Ti2NiPd (Cmmm) was studied in HSE12, where its calculated band gap equals 0.00 eV. Within DFT (PBEsol), SrIr2O6 (P-31m) is found to have a calculated band gap of 0.00 eV. A (110) film of RuNi2Cu2Al5 (about 8 Å thick (on the ordered crystal's own axes), with Ti for the outermost Al) was studied in HSE06 hybrid DFT, where its density of states within about 0.2 eV of the Fermi level equals 0.335 states/eV per atom. AlZn7S5Te3 (P1) (distant pair) was studied in DFT (PBEsol), where its lattice constant a equals 7.932 Å, its lattice constant b equals 7.928 Å, its lattice constant c equals 13.55 Å and its shortest distance between the two Al atoms equals 5.428 Å. U3ReO12 (Im-3m) was studied in HSE06 hybrid DFT (remark: doubtful: it includes the strain energy of another functional's geometry), where its formation energy equals -2.71 eV per atom. Within HSE06 hybrid DFT, B substituting for N in Ti2InN (P63/mmc) (1 in 8) is found to have a substitution energy of 1.89 eV. Within r2SCAN meta-GGA, the (110) surface of V4MoIr5 (P4/mmm) (5.8 Å film) is found to have a mean distance to the nearest neighbour of 2.592 Å, a distance between the film's outermost nuclei of 3.792 Å and a shortest distance between two atoms of 2.556 Å. Within MEAM (force field), Ag8Cu (R-3) is found to have an elastic constant C44 of 30.62 GPa, a Poisson's ratio (Hill average) of 0.363, a longitudinal speed of sound in a polycrystal of 3.926 km/s, a transverse speed of sound in a polycrystal of 1.818 km/s and an elastic Debye temperature of 240.6 K. Within DFT-LDA, a (110)-oriented film of PdNi2Zn3 (ca. 8 Å thick) (remark: doubtful) is found to have a density of states within about 0.2 eV of the Fermi level of 0.584 states/eV per atom. A (100) slab of Sc2Pd2Ag (P4/mbm) (3.7 Å thick) was studied in DFT (PBEsol), where its surface energy equals 1.58 J/m². Within r2SCAN meta-GGA, RuCo3 (P-6m2) is found to have a density of states within about 0.4 eV of the Fermi level of 0.995 states/eV per atom, a spin polarisation near the Fermi level of -31.94 % and a largest spin moment on one atom of 1.927 μB. Within r2SCAN meta-GGA, the Sb_Nb defect in Sr2AlNbO6 (Fm-3m) (substituted fraction x = 1/4) is found to have a substitution energy of 4.99 eV.